Computed values

diamond cubic Si (Fd-3m), B on Si's site next to interstitial Mn, charge 0, spin 2, about Cs symmetry, nucleus: Si with 1 B at 2.08 Å and 3 Si at 2.39 Å, 4.32 Å from the atom with the most spin | PBEsol on HSE06 geometries | net spin on the atom (in its Voronoi cell) 0.019 electrons
4H-SiC, vacancy on the carbon sublattice complexed with oxygen incorporated on the carbon sublattice, 4H polytype, charge +1, spin 1/2, on the hexagonal site of C and the quasi-cubic site of C, about Cs symmetry, nucleus: C with 4 Si at 1.87 to 2.03 Å, 3.42 Å from the atom with the most spin, mean of 2 alike | r2SCAN on HSE06 geometries | net spin on the atom (in its Voronoi cell) 0.053 electrons
beta-Si3N4, interstitial hydrogen atom complexed with titanium incorporated on the silicon sublattice, charge 0, spin 1/2, about Cs symmetry, nucleus: Si with 4 N at 1.67 to 1.75 Å, 3.02 Å from the atom with the most spin, mean of 2 alike | r2SCAN on HSE06 geometries | net spin on the atom (in its Voronoi cell) 0.006 electrons
baddeleyite-type HfO2, titanium incorporated on the hafnium sublattice, charge -2, spin 1, about C1 symmetry, nucleus: Hf with 7 O at 1.97 to 2.29 Å, 3.92 Å from the atom with the most spin | PBEsol on HSE06 geometries | net spin on the atom (in its Voronoi cell) 0.014 electrons
quartz (SiO2) (#154), vacancy on the oxygen sublattice complexed with tin incorporated on the silicon sublattice, charge +1, spin 1/2, about C1 symmetry, nucleus: Si with 4 O at 1.58 to 1.81 Å, part of the defect, 4.13 Å from the atom with the most spin | DD-PBE0 on HSE06 geometries (remark: this charge is never the stable one) | net spin on the atom (in its Voronoi cell) 0.001 electrons